Calculated properties

thermal ALD of Ni on Ni(111) using Ni(CH₂CHCH₂)₂ and O₂, doses: 10 Pa for 2 s then 100 Pa for 10 s, with 5 s purges
functional: a mean-field microkinetic model on r2SCAN+rVV10//rev-vdW-DF2 (worse than guessing on published processes)
remark: this model missed its lab check; the growth of metal is probably false, as such processes give oxides; the model has no sink for the precursor's carbon, so any that stays limits growth; saturation is unsure, as dense layers rebuild the surface; no growth of Ni, with solid NiO favoured; that may be false, as this functional puts deposition too far uphill
net Ni growth per cycle (100 °C): 0.00 atoms/nm²